{"compound": "Y4InSn3", "space_group": "#25", "method": "r²SCAN", "interband ε2 (3 eV)": 13, "interband ε2 (5 eV)": 10}
{"compound": "Ag4AuSb", "space_group": "#6", "method": "r²SCAN", "interband ε2 (0.5 eV)": 76, "interband ε2 (0.75 eV)": 53, "interband ε2 (1 eV)": 37, "interband ε2 (1.25 eV)": 43, "interband ε2 (1.5 eV)": 28, "interband ε2 (2 eV)": 15}
{"compound": "Sr2Sn2Bi", "space_group": "#127", "method": "r2SCAN+rVV10", "interband ε2 (3 eV)": 10, "interband ε2 (5 eV)": 5.6}
{"compound": "La2RuIr3Si4", "space_group": "P-4m2", "method": "r²SCAN", "interband ε2 (3 eV)": 12, "interband ε2 (5 eV)": 9.0}
{"compound": "Sc10Si3Sb3", "space_group": "P-62m", "method": "r²SCAN", "interband ε2 (0.5 eV)": 44, "interband ε2 (0.75 eV)": 27, "interband ε2 (1 eV)": 18, "interband ε2 (1.25 eV)": 16, "interband ε2 (1.5 eV)": 19, "interband ε2 (2 eV)": 17}
{"compound": "Ti6IrAu", "space_group": "#200", "method": "r²SCAN", "interband ε2 (3 eV)": 12, "interband ε2 (5 eV)": 8.2}
{"compound": "MnPt2Cu", "space_group": "P4/mmm", "method": "r²SCAN", "interband ε2 (0.5 eV)": 54, "interband ε2 (0.75 eV)": 40, "interband ε2 (1 eV)": 37, "interband ε2 (1.25 eV)": 30, "interband ε2 (1.5 eV)": 25, "interband ε2 (2 eV)": 22}
{"compound": "Pd3Cu2Al", "space_group": "#65", "method": "r²SCAN", "interband ε2 (0.5 eV)": 61, "interband ε2 (0.75 eV)": 39, "interband ε2 (1 eV)": 32, "interband ε2 (1.25 eV)": 25, "interband ε2 (1.5 eV)": 24, "interband ε2 (2 eV)": 15}
{"compound": "Pd9Ga2Sn", "space_group": "#123", "method": "r²SCAN", "interband ε2 (3 eV)": 13, "interband ε2 (5 eV)": 5.2}
{"compound": "Ni8Al2As", "space_group": "#71", "method": "r²SCAN", "interband ε2 (0.5 eV)": 82, "interband ε2 (0.75 eV)": 49, "interband ε2 (1 eV)": 43, "interband ε2 (1.25 eV)": 35, "interband ε2 (1.5 eV)": 25, "interband ε2 (2 eV)": 17}
{"compound": "CrNi7", "space_group": "#187", "method": "r²SCAN", "interband ε2 (0.5 eV)": 98, "interband ε2 (0.75 eV)": 77, "interband ε2 (1 eV)": 73, "interband ε2 (1.25 eV)": 45, "interband ε2 (1.5 eV)": 32, "interband ε2 (2 eV)": 21}
{"compound": "CaLaS2", "space_group": "P4/mmm", "method": "r²SCAN", "interband ε2 (0.5 eV)": 0.63, "interband ε2 (0.75 eV)": 0.26, "interband ε2 (1 eV)": 0.24, "interband ε2 (1.25 eV)": 0.47, "interband ε2 (1.5 eV)": 0.95, "interband ε2 (2 eV)": 1.4}
{"compound": "Sr2PdAu3Bi4", "space_group": "#115", "method": "r2SCAN+rVV10", "interband ε2 (0.5 eV)": 36, "interband ε2 (0.75 eV)": 43, "interband ε2 (1 eV)": 32, "interband ε2 (1.25 eV)": 24, "interband ε2 (1.5 eV)": 15, "interband ε2 (2 eV)": 17}
{"compound": "Pd8Sn2Se", "space_group": "#12", "method": "r²SCAN", "interband ε2 (3 eV)": 9.2, "interband ε2 (5 eV)": 5.9}
{"compound": "MgPd2In", "space_group": "#123", "method": "r²SCAN", "interband ε2 (0.5 eV)": 46, "interband ε2 (0.75 eV)": 22, "interband ε2 (1 eV)": 8.6, "interband ε2 (1.25 eV)": 4.5, "interband ε2 (1.5 eV)": 2.8, "interband ε2 (2 eV)": 3.5}
{"compound": "Hf4Ru3Rh", "space_group": "#139", "method": "r²SCAN", "interband ε2 (0.5 eV)": 74, "interband ε2 (0.75 eV)": 31, "interband ε2 (1 eV)": 26, "interband ε2 (1.25 eV)": 20, "interband ε2 (1.5 eV)": 19, "interband ε2 (2 eV)": 17}